DFT results

[r²SCAN+U] CaV2O4 (space group R3m): CBM effective mass = 21.00 m0
[r²SCAN+rVV10] monoclinic K₂NpS₆Sc₂ (space group No. 12): CBM effective mass = 4.40 m0
[r2SCAN] CsNaMoO4·2H2O (space group P212121): CBM effective mass = 11.00 m0
[r²SCAN+U] triclinic AuO₆V₂ (space group No. 2): CBM effective mass = 2.90 m0
[r2SCAN] Ca2Ga2SiO6(OH)2 (space group I-42m): CBM effective mass = 0.47 m0
[r²SCAN+rVV10] tetragonal FrLiMgSe₂ (space group No. 119): CBM effective mass = 0.23 m0
[r²SCAN+rVV10] rhombohedral CeCs₄S₈Y₃ (space group No. 166): CBM effective mass = 0.56 m0
[r2SCAN] orthorhombic Cl₈Li₅Sc (space group No. 65): CBM effective mass = 7.40 m0
[r²SCAN+U] CaCoTeO6 (space group Cc): CBM effective mass = 30.00 m0
[r²SCAN+U] orthorhombic CrO₄Sc (space group No. 20): CBM effective mass = 2.60 m0
[r2SCAN] triclinic As₂O₈Pd₃ (space group No. 2): CBM effective mass = 2.00 m0
[r²SCAN+U] CaMn2(PO4)2 (space group C2/c): CBM effective mass = 0.60 m0
[r2SCAN] Na3NpHf2N6 (space group C2/m): CBM effective mass = 19.00 m0
[r²SCAN+rVV10] KNbO(SeO3)2 (space group Cmc21): CBM effective mass = 2.60 m0
[r2SCAN] monoclinic BaCrO₄ (space group No. 14): CBM effective mass = 8.20 m0
[r2SCAN] monoclinic GdHOSe (space group No. 11): CBM effective mass = 4.90 m0
[r2SCAN] trigonal BaGeO₆Te (space group No. 163): CBM effective mass = 0.51 m0
[r2SCAN] orthorhombic Al₂HfO₅ (space group No. 63): CBM effective mass = 1.00 m0
[r²SCAN+rVV10] KZnRuCl6 (space group P312): CBM effective mass = 21.00 m0
[r²SCAN+rVV10] monoclinic Cl₂H₂Sr (space group No. 12): CBM effective mass = 1.40 m0
[r2SCAN] monoclinic ordered Ta₀.₅Nb₀.₅FeSb (space group No. 6): CBM effective mass = 0.38 m0
[r²SCAN+rVV10] monoclinic Cl₄CsNbO (space group No. 5): CBM effective mass = 4.00 m0
[r²SCAN+rVV10] monoclinic CeK₃S₆Tb₂ (space group No. 12): CBM effective mass = 0.72 m0
[r²SCAN+rVV10] orthorhombic FOP (space group No. 33): CBM effective mass = 1.10 m0
[r²SCAN+rVV10] monoclinic CuSrTe₃Y (space group No. 11): CBM effective mass = 0.44 m0
[r2SCAN] rhombohedral F₆HgPb (space group No. 148): CBM effective mass = 0.53 m0
[r2SCAN] triclinic Be₂F₈KMg (space group No. 2): CBM effective mass = 23.00 m0
[r²SCAN+U] cubic NbO₆Rb₂U (space group No. 225): CBM effective mass = 2.40 m0
[r²SCAN+rVV10] triclinic Cl₂NbSSe (space group No. 2): CBM effective mass = 1.60 m0
[r²SCAN+U+rVV10] α-CoI₂ (space group No. 164): CBM effective mass = 12.00 m0
[r²SCAN+rVV10] RbCuGa2Cl8 (space group P-3): CBM effective mass = 0.50 m0
[r2SCAN] orthorhombic CeNpO₈Y₂ (space group No. 47): CBM effective mass = 4.80 m0